Formula	Space group	Case	Method	Remark	Result
ordered Hf0.5Zr0.5O2	No. 7	oxygen vacancy adjacent to carbon substituting for oxygen, polar orthorhombic phase, Hf and Zr in alternate (001) planes, charge -1, spin 1/2, on the O site with 1 Hf and 2 Zr at a mean 2.11 Å and the O site with 2 Hf and 2 Zr at a mean 2.19 Å, about C1 symmetry, nucleus: Zr with 6 O at 2.11 to 2.23 Å, with the most spin	DD-PBE0 on HSE06 geometries	this charge is never the stable one; the isotropic part is numerically unsure by about 3 MHz; the isotropic part lacks core polarization	isotropic ⁹¹Zr HFCC -161 MHz
the gas-phase dissociation Mg(iPr)Cl⁺ → MgCl⁺ + iPr	-	-	ωB97M-V//ωB97X-D3(BJ)	not checked against measurements	0 K dissociation energy 1.83 eV